the study of a defect in DD-RSH-CAM (with r2SCAN+rVV10's lattice and size correction) run on GeAsSe (Pnna, no. 52), H interstitial finished: defect's acceptor level by DD-RSH-CAM, above the valence-band top = 1.88 eV, defect's deepest level by DD-RSH-CAM, from the nearer band edge = 0.68 eV, interstitial hydrogen's donor level below the conduction-band bottom, by DD-RSH-CAM = 0.68 eV, formation energy of interstitial H⁺ at the valence-band top, from H2 gas, by DD-RSH-CAM = -0.02 eV
the study of a defect in DD-RSH-CAM (with r2SCAN+rVV10's lattice and size correction) run on Cd₃BeTe₄ (P4̄3m, no. 215), H interstitial finished: defect's acceptor level by DD-RSH-CAM, above the valence-band top = 1.14 eV, defect's deepest level by DD-RSH-CAM, from the nearer band edge = 1.14 eV, interstitial hydrogen's donor level below the conduction-band bottom, by DD-RSH-CAM = 1.26 eV, formation energy of interstitial H⁺ at the valence-band top, from H2 gas, by DD-RSH-CAM = 0.93 eV
the study of a defect in DD-RSH-CAM (with r2SCAN+rVV10's lattice and size correction) run on HgZn₃Te₄ (Pmn2₁, no. 31), H interstitial finished: defect's acceptor level by DD-RSH-CAM, above the valence-band top = 1.12 eV, defect's deepest level by DD-RSH-CAM, from the nearer band edge = 0.96 eV, interstitial hydrogen's donor level below the conduction-band bottom, by DD-RSH-CAM = 0.96 eV, formation energy of interstitial H⁺ at the valence-band top, from H2 gas, by DD-RSH-CAM = 1.15 eV
the study of a defect in DD-RSH-CAM (with r2SCAN's lattice and size correction) run on SrAl₄O₇ (C2/c, no. 15), Na incorporated on the Sr sublattice finished: defect's acceptor level by DD-RSH-CAM, above the valence-band top = 2.67 eV, defect's deepest level by DD-RSH-CAM, from the nearer band edge = 2.67 eV
the study of a defect in DD-RSH-CAM (with r2SCAN+rVV10's lattice and size correction) run on MgAl₂Se₄ (R3̄m, no. 166), Se self-interstitial finished: defect's acceptor level by DD-RSH-CAM, above the valence-band top = 2.05 eV, defect's deepest level by DD-RSH-CAM, from the nearer band edge = 0.69 eV
the study of a defect in DD-RSH-CAM (with r2SCAN+rVV10's lattice and size correction) run on Ag₂ZnSiTe₄ (I4̄, no. 82), H interstitial finished: defect's acceptor level by DD-RSH-CAM, above the valence-band top = 0.77 eV, defect's deepest level by DD-RSH-CAM, from the nearer band edge = 0.77 eV, interstitial hydrogen's donor level below the conduction-band bottom, by DD-RSH-CAM = 1.18 eV, formation energy of interstitial H⁺ at the valence-band top, from H2 gas, by DD-RSH-CAM = 1.15 eV
the study of a defect in DD-RSH-CAM (on r2SCAN+rVV10's structures) run on KLi₂PS₄ (I4̄2m, no. 121), H interstitial finished: defect's acceptor level by DD-RSH-CAM, above the valence-band top = 3.22 eV, defect's deepest level by DD-RSH-CAM, from the nearer band edge = 1.33 eV, interstitial hydrogen's donor level below the conduction-band bottom, by DD-RSH-CAM = 1.33 eV
the study of a defect in DD-RSH-CAM (with r2SCAN+rVV10's lattice and size correction) run on C₄O₂S₄ (P2₁/c, no. 14), H interstitial finished: defect's acceptor level by DD-RSH-CAM, above the valence-band top = 2.18 eV, defect's deepest level by DD-RSH-CAM, from the nearer band edge = 2.18 eV, interstitial hydrogen's donor level below the conduction-band bottom, by DD-RSH-CAM = 2.62 eV, formation energy of interstitial H⁺ at the valence-band top, from H2 gas, by DD-RSH-CAM = -0.60 eV
the study of a defect in DD-RSH-CAM (in r2SCAN+rVV10's lattice) run on CuAu-I InAlAs₂, Cu incorporated on the Al sublattice finished: defect's acceptor level by DD-RSH-CAM, above the valence-band top = 0.14 eV, defect's deepest level by DD-RSH-CAM, from the nearer band edge = 0.48 eV
the study of a defect in DD-RSH-CAM (with r2SCAN+rVV10's lattice and size correction) run on wurtzite ZnTe, H interstitial finished: defect's acceptor level by DD-RSH-CAM, above the valence-band top = 1.19 eV, defect's deepest level by DD-RSH-CAM, from the nearer band edge = 1.19 eV, interstitial hydrogen's donor level below the conduction-band bottom, by DD-RSH-CAM = 1.64 eV, formation energy of interstitial H⁺ at the valence-band top, from H2 gas, by DD-RSH-CAM = 1.44 eV
the study of a defect in DD-RSH-CAM (on r2SCAN's structures) run on GaAlP₂ (P4̄m2, no. 115), H interstitial finished: defect's acceptor level by DD-RSH-CAM, above the valence-band top = 1.33 eV, defect's deepest level by DD-RSH-CAM, from the nearer band edge = 1.07 eV, interstitial hydrogen's donor level below the conduction-band bottom, by DD-RSH-CAM = 1.07 eV
the study of a defect in DD-RSH-CAM (with r2SCAN's lattice and size correction) run on B₄C (Cm, no. 8), Al interstitial finished: defect's acceptor level by DD-RSH-CAM, above the valence-band top = 2.71 eV